Computed values

Formula, Symmetry, Case, Method, Result
Au6PdV, C2/m, -, PBEsol+DMFT, theoretical E_gap 0.00 eV
CsHI2, I4/mcm, uniaxial strain ε = -0.5% along [100], LDA, m_e* 0.70 m₀
MgPb3S4, P4/mmm, "biaxial ε_∥ = +3%, (001) plane", SCAN, direction-averaged hole mass m_h (harmonic mean) 0.158 m₀; strain energy 17.57 meV atom⁻¹; mean in-plane normal stress in the tension-positive convention 3.573 GPa
Cd4ZnSe5, I-4, -, LDA, direction-averaged hole mass m_h (harmonic mean) 0.133 m₀
Pt3Ir3Cr2, Fmmm, -, PBEsol, bulk modulus B_0 305 GPa
ZnPd4Sr2Si3, P-4m2, -, SevenNet-0 (machine-learned potential), lowest ω_opt(Γ) (< 0 if imaginary) 44.37 cm-1
MnWP2, P63/mmc, -, r²SCAN-L, net magnetization 0.54 Bohr magnetons per atom
HfFe4Pd, F-43m, -, r2SCAN, unit cell dimension a 6.904 Å; crystal density 10.26 g cm⁻³; average nearest-neighbor distance 2.580 Å